Relaxed structures from a DFT study of As on O's site at the perfect basal screw dislocation in ZnO (P63mc)

They can include metastable forms and reference structures, such as a clean host or a free molecule. Learned potentials proposed many of the starting structures, and made any amorphous part.

The defect in the perfect supercell (AsO287Zn288, charge +1, net moment 2 μB), relaxed in r2SCAN:
576
Lattice="16.8108 -15.6338 0 16.8108 15.6338 0 0 0 12.941" pbc="T T T"
O 18.644 -13.658 0
Zn 14.932 -13.03 0
O 14.948 -11.058 0
O 20.546 -11.091 -0.001
Zn 13.077 -10.431 0
Zn 18.686 -10.43 -0.001
O 13.082 -8.455 0
O 18.683 -8.457 0
O 24.28 -8.428 -0.001
Zn 9.354 -7.832 0.001
Zn 14.948 -7.822 0
Zn 20.546 -7.814 -0.001
O 9.351 -5.852 0
O 14.951 -5.847 0
O 20.546 -5.84 0
O 26.144 -5.838 0
Zn 7.489 -5.229 0
Zn 13.084 -5.223 0
Zn 18.68 -5.209 0
Zn 24.275 -5.213 0
O 7.47 -3.245 0
O 13.081 -3.246 0
O 18.68 -3.234 0
O 24.274 -3.235 0.001
O 29.866 -3.247 0.001
Zn 3.663 -3.137 0.002
Zn 9.35 -2.622 0
Zn 14.949 -2.615 0
Zn 20.546 -2.603 0
Zn 26.141 -2.611 0.001
As 3.729 -0.711 0
O 9.363 -0.643 0
O 14.953 -0.637 0
O 20.547 -0.626 0
O 26.142 -0.632 0
O 31.721 -0.642 0
Zn 1.477 0.047 0.004
Zn 13.088 -0.015 0
Zn 18.681 -0.001 0
Zn 24.276 -0.001 0
Zn 29.848 -0.01 0
O 13.071 1.964 -0.001
O 18.68 1.979 0
O 24.281 1.979 0
O 29.882 1.967 0
Zn 14.94 2.588 0
Zn 20.546 2.608 0
Zn 26.152 2.594 0
O 9.338 4.572 -0.001
O 14.931 4.566 0
O 20.545 4.591 0
O 26.159 4.573 0
Zn 7.487 5.24 -0.001
Zn 13.066 5.197 -0.001
Zn 18.675 5.205 0
Zn 24.292 5.189 0
O 13.06 7.175 0
O 18.672 7.196 0
O 24.297 7.17 0.001
Zn 9.339 7.823 -0.001
Zn 14.927 7.795 0
Zn 20.542 7.807 0.001
O 14.93 9.775 0
O 20.533 9.827 0.001
Zn 18.584 10.259 0.001
Zn 13.06 10.408 0
O 18.56 12.242 0.001
Zn 14.92 13.007 0.001
O 15.867 -13.665 1.619
Zn 17.724 -13.013 1.643
O 12.148 -11.06 1.618
O 17.747 -11.051 1.62
Zn 15.874 -10.423 1.618
Zn 21.477 -10.429 1.61
O 10.283 -8.456 1.619
O 15.882 -8.451 1.617
O 21.477 -8.453 1.614
Zn 12.151 -7.829 1.619
Zn 17.748 -7.817 1.613
Zn 23.342 -7.814 1.619
O 6.567 -5.871 1.62
O 12.152 -5.852 1.618
O 17.749 -5.843 1.616
O 23.343 -5.839 1.618
Zn 10.287 -5.229 1.619
Zn 15.882 -5.217 1.618
Zn 21.477 -5.207 1.617
Zn 27.075 -5.214 1.619
O 4.692 -3.322 1.643
O 10.279 -3.25 1.615
O 15.881 -3.24 1.617
O 21.477 -3.232 1.617
O 27.072 -3.238 1.619
Zn 6.551 -2.632 1.625
Zn 12.15 -2.622 1.618
Zn 17.747 -2.608 1.618
Zn 23.344 -2.605 1.618
Zn 28.938 -2.618 1.621
O 12.158 -0.644 1.617
O 17.75 -0.63 1.617
O 23.345 -0.627 1.617
O 28.937 -0.639 1.623
Zn 10.297 -0.015 1.616
Zn 15.884 -0.009 1.617
Zn 21.479 0.001 1.617
Zn 27.068 -0.009 1.62
O 10.274 1.963 1.619
O 15.876 1.971 1.618
O 21.48 1.981 1.616
O 27.084 1.969 1.619
Zn 12.145 2.593 1.618
Zn 17.743 2.599 1.616
Zn 23.348 2.602 1.619
Zn 28.948 2.597 1.619
Zn 6.6 2.657 1.618
O 6.549 4.612 1.616
O 12.134 4.57 1.619
O 17.739 4.581 1.616
O 23.349 4.584 1.62
Zn 10.271 5.207 1.617
Zn 15.863 5.185 1.618
Zn 21.482 5.209 1.618
Zn 27.091 5.199 1.619
O 10.263 7.181 1.617
O 15.853 7.164 1.619
O 21.482 7.199 1.617
Zn 12.132 7.806 1.618
Zn 17.721 7.76 1.639
Zn 23.369 7.778 1.62
O 12.13 9.783 1.618
Zn 15.846 10.398 1.626
O 15.843 12.376 1.624
Zn 17.709 12.993 1.62
O 0.81 -0.656 1.68
O 6.66 -0.648 1.674
Zn 32.568 -0.003 1.657
O 4.707 2.055 1.662
O 17.708 9.74 1.657
Zn 21.511 10.308 1.666
Zn 4.916 0.145 1.892
O 18.685 -13.672 3.231
Zn 14.933 -13.033 3.246
O 14.95 -11.06 3.236
O 20.543 -11.029 3.241
Zn 13.079 -10.433 3.237
Zn 18.671 -10.408 3.24
O 13.085 -8.457 3.236
O 18.678 -8.44 3.235
O 24.277 -8.438 3.238
Zn 9.352 -7.834 3.238
Zn 14.951 -7.825 3.237
Zn 20.548 -7.816 3.231
O 9.354 -5.854 3.238
O 14.952 -5.849 3.236
O 20.547 -5.841 3.233
O 26.143 -5.842 3.235
Zn 7.492 -5.232 3.245
Zn 13.085 -5.225 3.236
Zn 18.68 -5.213 3.234
Zn 24.276 -5.21 3.234
O 7.483 -3.252 3.241
O 13.082 -3.247 3.234
O 18.679 -3.237 3.234
O 24.274 -3.234 3.235
O 29.865 -3.25 3.24
Zn 3.741 -2.626 3.233
Zn 9.359 -2.632 3.239
Zn 14.949 -2.616 3.235
Zn 20.545 -2.604 3.234
Zn 26.141 -2.611 3.238
O 14.953 -0.638 3.234
O 20.547 -0.627 3.233
O 26.142 -0.633 3.238
Zn 1.863 -0.015 3.227
Zn 13.088 -0.014 3.234
Zn 18.681 -0.001 3.233
Zn 24.275 -0.003 3.236
O 7.484 1.972 3.241
O 13.074 1.964 3.235
O 18.679 1.979 3.234
O 24.282 1.976 3.235
O 29.882 1.968 3.237
Zn 9.36 2.606 3.24
Zn 14.942 2.591 3.237
Zn 20.547 2.601 3.235
Zn 26.15 2.596 3.236
O 9.336 4.578 3.236
O 14.935 4.569 3.239
O 20.549 4.583 3.234
O 26.157 4.574 3.236
Zn 7.477 5.226 3.245
Zn 13.069 5.199 3.236
Zn 18.675 5.183 3.241
Zn 24.29 5.195 3.24
O 13.061 7.176 3.237
O 18.674 7.163 3.247
O 24.293 7.175 3.243
Zn 9.336 7.817 3.235
Zn 14.928 7.798 3.24
O 14.922 9.777 3.246
Zn 13.055 10.406 3.239
Zn 18.668 10.404 3.24
O 18.685 12.391 3.223
Zn 14.919 13.003 3.247
O 9.401 -0.653 3.252
O 31.704 -0.652 3.274
O 3.757 -0.631 3.258
Zn 7.573 0 3.301
Zn 29.843 -0.009 3.252
Zn 3.716 2.646 3.271
Zn 20.537 7.779 3.251
O 20.532 9.764 3.258
O 4.675 -3.243 4.85
O 0.939 -0.644 4.847
O 15.881 -13.675 4.851
Zn 17.743 -13.041 4.856
O 12.149 -11.062 4.854
O 17.75 -11.067 4.852
Zn 15.881 -10.431 4.855
Zn 21.484 -10.407 4.858
O 10.284 -8.457 4.855
O 15.884 -8.457 4.853
O 21.478 -8.438 4.854
Zn 12.153 -7.832 4.854
Zn 17.747 -7.815 4.855
Zn 23.345 -7.807 4.855
O 12.153 -5.854 4.854
O 6.539 -5.85 4.853
O 17.75 -5.842 4.853
O 23.343 -5.835 4.853
Zn 10.289 -5.231 4.857
Zn 15.882 -5.217 4.853
Zn 21.476 -5.208 4.851
Zn 27.072 -5.218 4.855
O 10.287 -3.252 4.857
O 15.882 -3.241 4.851
O 21.475 -3.233 4.852
O 27.072 -3.241 4.856
Zn 6.549 -2.625 4.855
Zn 12.156 -2.623 4.855
Zn 17.748 -2.61 4.851
Zn 23.342 -2.606 4.852
Zn 28.938 -2.619 4.86
O 6.547 -0.639 4.857
O 12.171 -0.646 4.858
O 17.753 -0.632 4.85
O 23.343 -0.629 4.851
O 28.931 -0.642 4.867
Zn 4.686 -0.005 4.901
Zn 10.318 -0.01 4.87
Zn 15.886 -0.01 4.85
Zn 21.476 -0.002 4.852
Zn 27.067 -0.007 4.859
Zn 32.686 -0.02 4.857
O 4.675 1.966 4.855
O 10.279 1.966 4.857
O 15.877 1.968 4.852
O 21.479 1.977 4.852
O 27.083 1.971 4.854
Zn 6.544 2.609 4.855
Zn 12.15 2.597 4.854
Zn 17.744 2.593 4.855
Zn 23.348 2.597 4.854
Zn 28.949 2.595 4.858
O 6.535 4.58 4.852
O 12.135 4.573 4.854
O 17.739 4.572 4.857
O 23.352 4.576 4.855
Zn 10.272 5.207 4.855
Zn 15.872 5.198 4.853
Zn 21.484 5.195 4.857
Zn 27.091 5.199 4.854
O 10.263 7.182 4.853
O 15.87 7.177 4.854
O 21.487 7.176 4.86
Zn 12.131 7.806 4.855
Zn 17.736 7.802 4.857
Zn 23.354 7.801 4.856
O 12.127 9.783 4.857
O 17.736 9.783 4.856
Zn 15.865 10.404 4.855
Zn 21.484 10.406 4.861
O 15.878 12.384 4.853
Zn 17.742 13.008 4.85
O 18.685 -13.673 6.47
Zn 14.945 -13.045 6.471
O 14.951 -11.068 6.47
O 20.549 -11.055 6.469
Zn 13.084 -10.435 6.471
Zn 18.678 -10.426 6.47
O 13.086 -8.459 6.471
O 18.68 -8.453 6.47
O 24.275 -8.448 6.47
Zn 9.349 -7.833 6.471
Zn 14.952 -7.827 6.471
Zn 20.542 -7.809 6.47
O 9.345 -5.853 6.471
O 14.954 -5.851 6.471
O 20.545 -5.836 6.47
O 26.138 -5.845 6.471
Zn 7.481 -5.229 6.471
Zn 13.088 -5.227 6.471
Zn 18.679 -5.208 6.471
Zn 24.274 -5.208 6.47
O 7.48 -3.246 6.471
O 13.087 -3.25 6.471
O 18.678 -3.233 6.471
O 24.272 -3.233 6.471
O 29.883 -3.246 6.471
Zn 3.734 -2.638 6.472
Zn 9.353 -2.625 6.471
Zn 14.953 -2.617 6.471
Zn 20.546 -2.606 6.471
Zn 26.138 -2.611 6.471
O 3.726 -0.654 6.471
O 9.354 -0.644 6.47
O 14.964 -0.64 6.47
O 20.548 -0.629 6.471
O 26.134 -0.634 6.471
O 31.754 -0.645 6.471
Zn 1.855 -0.016 6.471
Zn 7.497 -0.008 6.469
Zn 13.105 -0.01 6.47
Zn 18.68 -0.008 6.471
Zn 24.27 -0.005 6.471
Zn 29.884 -0.016 6.471
O 7.474 1.967 6.469
O 13.08 1.967 6.47
O 18.678 1.97 6.471
O 24.281 1.973 6.471
O 29.891 1.963 6.471
Zn 3.735 2.609 6.469
Zn 9.345 2.601 6.469
Zn 14.948 2.596 6.47
Zn 20.544 2.596 6.471
Zn 26.147 2.598 6.471
O 9.334 4.575 6.47
O 14.938 4.574 6.47
O 20.543 4.576 6.471
O 26.155 4.576 6.471
Zn 7.471 5.213 6.469
Zn 13.072 5.201 6.47
Zn 18.676 5.2 6.471
Zn 24.288 5.201 6.471
O 13.067 7.178 6.47
O 18.678 7.181 6.471
O 24.29 7.181 6.471
Zn 9.332 7.814 6.47
Zn 14.933 7.802 6.471
Zn 20.545 7.803 6.471
O 14.933 9.781 6.471
O 20.543 9.786 6.472
Zn 13.065 10.409 6.471
Zn 18.672 10.404 6.471
O 18.677 12.387 6.471
Zn 14.939 13.01 6.471
Zn 4.686 -0.005 8.042
O 15.882 -13.675 8.09
Zn 17.743 -13.041 8.084
O 12.149 -11.062 8.087
O 17.75 -11.066 8.088
Zn 15.881 -10.432 8.086
Zn 21.484 -10.407 8.081
O 10.284 -8.457 8.087
O 15.884 -8.457 8.088
O 21.478 -8.438 8.086
Zn 12.152 -7.832 8.087
Zn 17.747 -7.815 8.085
Zn 23.345 -7.808 8.084
O 12.153 -5.854 8.088
O 6.539 -5.85 8.089
O 17.75 -5.842 8.088
O 23.343 -5.835 8.088
Zn 10.289 -5.231 8.085
Zn 15.882 -5.217 8.089
Zn 21.476 -5.209 8.09
Zn 27.072 -5.218 8.086
O 10.286 -3.253 8.084
O 4.675 -3.242 8.094
O 15.882 -3.241 8.09
O 21.475 -3.233 8.09
O 27.072 -3.241 8.086
Zn 6.549 -2.624 8.087
Zn 12.156 -2.623 8.086
Zn 17.748 -2.61 8.091
Zn 23.342 -2.607 8.09
Zn 28.938 -2.619 8.083
O 0.94 -0.644 8.096
O 6.548 -0.639 8.081
O 12.171 -0.646 8.082
O 17.753 -0.632 8.091
O 23.343 -0.629 8.09
O 28.931 -0.642 8.075
Zn 10.318 -0.01 8.069
Zn 15.886 -0.01 8.091
Zn 21.476 -0.002 8.089
Zn 27.068 -0.007 8.083
Zn 32.686 -0.019 8.085
O 4.675 1.967 8.083
O 10.28 1.966 8.081
O 15.877 1.968 8.088
O 21.479 1.977 8.089
O 27.084 1.971 8.087
Zn 6.544 2.61 8.083
Zn 12.15 2.597 8.085
Zn 17.744 2.593 8.086
Zn 23.348 2.597 8.088
Zn 28.95 2.595 8.083
O 6.535 4.581 8.087
O 12.136 4.573 8.086
O 17.739 4.572 8.084
O 23.352 4.576 8.087
Zn 10.272 5.207 8.084
Zn 15.872 5.198 8.088
Zn 21.484 5.195 8.085
Zn 27.091 5.199 8.088
O 10.263 7.182 8.086
O 15.87 7.177 8.087
O 21.487 7.176 8.083
Zn 12.131 7.806 8.086
Zn 17.736 7.803 8.084
Zn 23.354 7.802 8.086
O 12.127 9.783 8.084
O 17.737 9.784 8.086
Zn 15.866 10.404 8.087
Zn 21.484 10.407 8.082
O 15.878 12.384 8.089
Zn 17.742 13.009 8.093
Zn 7.574 0.001 9.637
O 18.685 -13.672 9.709
Zn 14.934 -13.034 9.696
O 14.95 -11.061 9.705
O 20.543 -11.029 9.698
Zn 13.079 -10.433 9.705
Zn 18.672 -10.409 9.7
O 13.085 -8.457 9.706
O 18.678 -8.44 9.705
O 24.277 -8.438 9.701
Zn 9.352 -7.834 9.704
Zn 14.951 -7.825 9.704
Zn 20.548 -7.816 9.708
O 9.354 -5.854 9.704
O 14.952 -5.849 9.706
O 20.547 -5.841 9.707
O 26.143 -5.842 9.706
Zn 7.492 -5.232 9.697
Zn 13.085 -5.225 9.706
Zn 18.68 -5.213 9.707
Zn 24.276 -5.211 9.707
O 7.483 -3.252 9.701
O 13.082 -3.247 9.707
O 18.679 -3.237 9.708
O 24.275 -3.234 9.707
O 29.866 -3.25 9.702
Zn 3.742 -2.623 9.71
Zn 9.358 -2.632 9.702
Zn 14.949 -2.616 9.707
Zn 20.545 -2.605 9.708
Zn 26.141 -2.611 9.704
O 9.403 -0.653 9.687
O 31.706 -0.652 9.67
O 3.759 -0.63 9.684
O 14.953 -0.638 9.707
O 20.547 -0.627 9.708
O 26.142 -0.633 9.704
Zn 1.865 -0.014 9.716
Zn 13.088 -0.014 9.706
Zn 18.681 -0.001 9.708
Zn 24.275 -0.003 9.706
Zn 29.844 -0.009 9.691
O 7.486 1.973 9.695
O 13.074 1.964 9.704
O 18.679 1.979 9.707
O 24.282 1.976 9.707
O 29.882 1.967 9.704
Zn 3.718 2.646 9.668
Zn 9.361 2.606 9.698
Zn 14.942 2.591 9.704
Zn 20.547 2.601 9.707
Zn 26.15 2.596 9.705
O 9.337 4.578 9.703
O 14.935 4.569 9.701
O 20.549 4.583 9.708
O 26.157 4.574 9.706
Zn 7.477 5.227 9.694
Zn 13.069 5.199 9.705
Zn 18.675 5.183 9.7
Zn 24.29 5.195 9.702
O 13.061 7.176 9.704
O 18.674 7.163 9.695
O 24.293 7.175 9.699
Zn 9.336 7.817 9.705
Zn 14.928 7.799 9.701
Zn 20.537 7.779 9.691
O 14.923 9.777 9.696
O 20.532 9.764 9.685
Zn 13.055 10.407 9.702
Zn 18.668 10.405 9.702
O 18.686 12.392 9.72
Zn 14.919 13.003 9.695
Zn 4.916 0.143 11.058
O 15.867 -13.666 11.322
Zn 17.725 -13.013 11.297
O 12.149 -11.06 11.323
O 17.747 -11.051 11.32
Zn 15.874 -10.423 11.323
Zn 21.478 -10.429 11.329
O 10.283 -8.456 11.323
O 15.882 -8.451 11.324
O 21.477 -8.454 11.326
Zn 12.151 -7.829 11.323
Zn 17.748 -7.818 11.327
Zn 23.342 -7.814 11.32
O 6.567 -5.87 11.322
O 12.152 -5.852 11.323
O 17.749 -5.843 11.325
O 23.343 -5.839 11.323
Zn 10.287 -5.229 11.323
Zn 15.882 -5.217 11.323
Zn 21.477 -5.208 11.324
Zn 27.075 -5.214 11.322
O 4.691 -3.321 11.301
O 10.279 -3.25 11.325
O 15.881 -3.24 11.324
O 21.477 -3.232 11.325
O 27.072 -3.238 11.323
Zn 6.551 -2.63 11.317
Zn 12.15 -2.622 11.324
Zn 17.747 -2.608 11.324
Zn 23.344 -2.605 11.324
Zn 28.939 -2.618 11.321
O 0.815 -0.655 11.266
O 6.665 -0.648 11.262
O 12.158 -0.644 11.323
O 17.75 -0.63 11.325
O 23.345 -0.627 11.324
O 28.937 -0.639 11.319
Zn 10.297 -0.015 11.324
Zn 15.884 -0.009 11.324
Zn 21.479 0.001 11.325
Zn 27.069 -0.009 11.322
Zn 32.572 -0.004 11.287
O 10.274 1.963 11.319
O 15.876 1.971 11.322
O 21.48 1.981 11.325
O 27.084 1.969 11.323
O 4.709 2.057 11.276
Zn 12.145 2.593 11.322
Zn 17.743 2.599 11.325
Zn 23.348 2.602 11.323
Zn 28.948 2.597 11.322
Zn 6.601 2.657 11.318
O 6.55 4.613 11.323
O 12.134 4.57 11.322
O 17.739 4.581 11.326
O 23.349 4.584 11.322
Zn 10.272 5.207 11.322
Zn 15.863 5.185 11.323
Zn 21.482 5.209 11.324
Zn 27.091 5.199 11.323
O 10.263 7.181 11.323
O 15.853 7.164 11.322
O 21.481 7.199 11.325
Zn 12.132 7.806 11.322
Zn 17.721 7.76 11.303
Zn 23.369 7.779 11.322
O 17.708 9.74 11.286
O 12.13 9.783 11.323
Zn 21.511 10.308 11.277
Zn 15.846 10.398 11.316
O 15.844 12.377 11.319
Zn 17.71 12.993 11.324
Zn 7.502 -0.01 12.939
O 7.476 1.968 12.939
Zn 3.741 2.562 12.938
Zn 9.357 2.597 12.94
